1. reduced-density amorphous InGaZnO4 (ρ = 5.24 g cm⁻³), In atom (neighbours O at 2.10, 2.14, 2.18, 2.20, 2.22 and 2.28 Å; nearest metal Ga at 2.86 Å; 4.01 Å from the defect) at an O vacancy (charge +1; the missing O was bonded to 2 In and 1 Ga; nearest metals In at 2.4 Å, In at 2.5 Å, Ga at 3.1 Å, Ga at 3.1 Å and In at 3.5 Å): LAK on r2SCAN geometries (remark: not checked against measurements; a learned potential made the glass; the isotropic part lacks core polarization; this form is never the stable one in HSE06) isotropic ¹¹⁵In HFCC 127 MHz, ¹¹⁵In hyperfine coupling tensor principal component (smallest in magnitude) 124 MHz, intermediate-magnitude principal value of the ¹¹⁵In hyperfine tensor 124 MHz, largest-magnitude principal value of the ¹¹⁵In hyperfine tensor 134 MHz